DFT results

compound, space group, case, method, remark, result
Cu3 Ni1 O4, #69, -, hybrid DFT (HSE06), -, largest spin moment on one atom 0.737 μB; energy of mixing from CuO and NiO in the P42/mmc structure -240.1 meV/atom
La2 Mo1 O12 Te3, #62, "Te-site Sb (6-fold site), 1 out of 12", AM05, "doubtful: differences from other cells or methods may come from unequal k-meshes, smearings or other settings", largest spin moment on one atom 0.242 μB